With r²SCAN, we obtain for a (105)-oriented Cd₂PdMg₂ surface [I4/mmm, no. 139] a surface energy γ of 0.8 J m⁻². Calculations on orthorhombic Ta₃N₅ with r²SCAN+rVV10 yield a G-modulus of 109 GPa and a modulus of elasticity in tension of 286 GPa. Calculations on the (01-15) surface of Zn3Cr3O8 [R-3m] with r²SCAN+rVV10 yield a surface energy γ of 1.6 J m⁻². Calculations on SnTiO₄ [Cmmm, no. 65] with r²SCAN yield a B0 of 221 GPa. With r²SCAN+rVV10, we obtain for the (111) surface of Ag3BiTe4 [C2/m] a work function of 4.6 eV. Calculations on the (130) surface of Hf5TaGe4 [P4/m] with r²SCAN yield a work function of 4.0 eV. Calculations on Ti5NbFe4 [P4/mmm] with r²SCAN yield a G-modulus of 93 GPa and a modulus of elasticity in tension of 238 GPa. Calculations on Sc5Sb2Se [Pnma] with r²SCAN+rVV10 yield a net magnetization of 0.0 μB per atom. Calculations on a (001)-oriented Ta₁₁Ca₈PO₃₈ surface [P2, no. 3] with r²SCAN (remark: perhaps lowered by a distortion) yield a surface energy γ of 0.9 J m⁻². With r²SCAN+rVV10, we obtain for a (110)-oriented In₃CuSe₅ surface [P1, no. 1] a surface energy γ of 0.6 J m⁻². Calculations on VMg₇Cu₁₆O₃₂ [Cm, no. 8] with r²SCAN+U yield a G-modulus of 35 GPa and a modulus of elasticity in tension of 92 GPa. Calculations on LiYF4 [I41/a] with r²SCAN yield a G-modulus of 34 GPa and a modulus of elasticity in tension of 90 GPa. Experimentally, it has a shear modulus of 32 GPa and a Young's modulus of 75 GPa. With r²SCAN, we obtain for Ba₇Sr₈MgO₃₂ [P1, no. 1] a net magnetization of 0.0 μB per atom. Calculations on CsSnTeSe2 [P-1] with r²SCAN+rVV10 yield a G-modulus of 7 GPa and a modulus of elasticity in tension of 20 GPa. Calculations on Sn₂Be₂As₃P [C2, no. 5] with HSE06 with spin-orbit coupling where it matters, averaged at 300 K, over all directions yield a HSE06 mean hole effective mass mh* of 0.30 m_e. Calculations on grattarolaite (Fe₃O₇P) [R3m, no. 160] with r²SCAN+U yield a calculated Eg^dir of 2.76 eV.